First-principles data

Formula  Space group  Method  Enthalpy of formation [eV/atom]
CuAu3Ga2Al2Te8  P2/m  r2SCAN  -0.32